DFT results

Ca2FeO4 (I41/acd, No. 142) by r2SCAN+U -> unscreened plasma frequency 2.18 eV, √⟨v_F²⟩ 4.83 ×10⁵ m/s, figure of merit ρ_0λ 52.7 ×10⁻¹⁶ Ω m², smallest intraband plasma frequency 0.82 eV, highest plasma frequency ω_p in any direction 2.61 eV, electrical resistivity times electron mean free path (ρ·λ) for transport along the best axis 37.6 ×10⁻¹⁶ Ω m²
La2ScAl3 (R-3m) by r2SCAN -> shear modulus of elasticity 45.8 GPa, tensile modulus 110 GPa, Poisson ratio 0.20, calculated density 4.58 g/cc, bulk modulus B 59.7 GPa, A^U 0.14